DFT results

| Formula | Symmetry | Case | Functional | Remark | Result |
|---|---|---|---|---|---|
| ZrNbGa | P4/nmm | neutral Ga-on-Zr antisite, 24-atom cell | r2SCAN meta-GGA | - | average outward displacement of the defect's nearest neighbors 0.031 Å; maximum displacement of a host atom from its unrelaxed position 0.045 Å |
| Ga2 Pd1 Pt3 Y2 | No. 156 | neutral yttrium monovacancy (next to 6 Ga, 1 Pd and 7 Pt), 32-atom cell | r2SCAN meta-GGA | - | average outward displacement of the defect's nearest neighbors -0.054 Å; maximum displacement of a host atom from its unrelaxed position 0.437 Å |
| In3GaAs3Sb | P1 | neutral In-on-Sb antisite, 32-atom cell | r2SCAN meta-GGA | - | average outward displacement of the defect's nearest neighbors -0.030 Å; maximum displacement of a host atom from its unrelaxed position 0.376 Å |
| La2 Sc1 Te6 Y3 | No. 2 | neutral lanthanum monovacancy, 36-atom cell | r2SCAN meta-GGA | - | average outward displacement of the defect's nearest neighbors -0.115 Å; maximum displacement of a host atom from its unrelaxed position 0.135 Å |
| Ag1 Mg2 Y1 | No. 216 | neutral antisite yttrium on the magnesium sublattice (next to 4 Mg and 4 Y), 32-atom cell | r2SCAN meta-GGA | - | average outward displacement of the defect's nearest neighbors 0.092 Å; maximum displacement of a host atom from its unrelaxed position 0.106 Å |
| Ir2 Nb1 W1 | No. 47 | neutral niobium monovacancy, 32-atom cell | r2SCAN meta-GGA | - | average outward displacement of the defect's nearest neighbors -0.047 Å; maximum displacement of a host atom from its unrelaxed position 0.224 Å |
| Ge2 S1 Se3 Y6 | No. 2 | neutral yttrium monovacancy (next to 2 Ge, 1 S and 3 Se), 36-atom cell | r2SCAN meta-GGA | - | average outward displacement of the defect's nearest neighbors 0.029 Å; maximum displacement of a host atom from its unrelaxed position 0.109 Å |
| Ba3SrFe2O9 | P-3m1 | neutral Fe vacancy, 45-atom cell | r2SCAN meta-GGA | not the ground state; doubtful: the result may have an error that comes from the set-up or the analysis | average outward displacement of the defect's nearest neighbors -0.012 Å |
| Au1 Nb6 Rh1 | No. 200 | neutral gold monovacancy, 32-atom cell | r2SCAN meta-GGA | - | average outward displacement of the defect's nearest neighbors -0.048 Å; maximum displacement of a host atom from its unrelaxed position 0.051 Å |
| Mn3TeO8 | P2 | neutral Mn vacancy (site 3 of 3), 24-atom cell | r2SCAN meta-GGA | - | average outward displacement of the defect's nearest neighbors 0.151 Å; maximum displacement of a host atom from its unrelaxed position 0.185 Å |
| Ti5Mo3 | Pmm2 | neutral Mo-on-Ti antisite (site 4 of 4), 32-atom cell | r2SCAN meta-GGA | - | average outward displacement of the defect's nearest neighbors -0.022 Å; maximum displacement of a host atom from its unrelaxed position 0.126 Å |
| CeCo2P2 | I4/mmm | neutral Co vacancy, 25-atom cell | GGA-PBEsol | - | average outward displacement of the defect's nearest neighbors -0.090 Å; maximum displacement of a host atom from its unrelaxed position 0.090 Å |
| Ca1 Fe1 Ru1 Si2 | No. 119 | neutral silicon monovacancy, 25-atom cell | r2SCAN meta-GGA | - | average outward displacement of the defect's nearest neighbors -0.111 Å; maximum displacement of a host atom from its unrelaxed position 0.287 Å |
| As7 Ga1 In7 P1 | No. 1 | neutral arsenic monovacancy (site 2 of 7), 32-atom cell | r2SCAN meta-GGA | - | average outward displacement of the defect's nearest neighbors -0.090 Å; maximum displacement of a host atom from its unrelaxed position 0.485 Å |
| Ge1 Mn3 Ta2 | No. 194 | neutral germanium monovacancy, 36-atom cell | r2SCAN meta-GGA | - | average outward displacement of the defect's nearest neighbors -0.138 Å; maximum displacement of a host atom from its unrelaxed position 0.150 Å |
| Ga1 In5 P1 Sb5 | No. 8 | neutral indium monovacancy (site 5 of 5), 36-atom cell | r2SCAN meta-GGA | - | average outward displacement of the defect's nearest neighbors -0.421 Å; maximum displacement of a host atom from its unrelaxed position 0.493 Å |
| Hf1 Mo1 N2 | No. 187 | neutral antisite molybdenum on the nitrogen sublattice (next to 2 Hf and 3 Mo), 32-atom cell | GGA-PBEsol | - | average outward displacement of the defect's nearest neighbors 0.235 Å; maximum displacement of a host atom from its unrelaxed position 0.568 Å |
| Au3 Bi1 Pd12 | No. 123 | neutral gold monovacancy (site 2 of 2), 32-atom cell | r2SCAN meta-GGA | - | average outward displacement of the defect's nearest neighbors -0.052 Å; maximum displacement of a host atom from its unrelaxed position 0.086 Å |
| Ge4 Ir1 Rh3 | No. 6 | neutral germanium monovacancy (site 4 of 4), 32-atom cell | r2SCAN meta-GGA | - | average outward displacement of the defect's nearest neighbors 0.011 Å; maximum displacement of a host atom from its unrelaxed position 0.108 Å |
| ordered W0.625Mo0.375 | No. 155 | neutral molybdenum monovacancy, 32-atom cell | r2SCAN meta-GGA | - | average outward displacement of the defect's nearest neighbors -0.030 Å; maximum displacement of a host atom from its unrelaxed position 0.093 Å |
| Nb2 Ru1 Si2 | No. 12 | neutral silicon monovacancy, 30-atom cell | r2SCAN meta-GGA | - | average outward displacement of the defect's nearest neighbors -0.073 Å; maximum displacement of a host atom from its unrelaxed position 0.226 Å |
| Nb1 S6 Se2 W3 | No. 187 | neutral antisite selenium on the sulfur sublattice (site 1 of 3), 36-atom cell | r²SCAN+rVV10 | - | average outward displacement of the defect's nearest neighbors 0.043 Å; maximum displacement of a host atom from its unrelaxed position 0.049 Å |
| ScIn4GaN6 | P3 | neutral In vacancy (site 1 of 2), 36-atom cell | HSE06 hybrid DFT | - | average outward displacement of the defect's nearest neighbors 0.183 Å; maximum displacement of a host atom from its unrelaxed position 0.278 Å |
| Au1 Ga3 Sc4 | No. 123 | neutral antisite gold on the gallium sublattice (site 2 of 2), 32-atom cell | r2SCAN meta-GGA | - | average outward displacement of the defect's nearest neighbors -0.001 Å; maximum displacement of a host atom from its unrelaxed position 0.203 Å |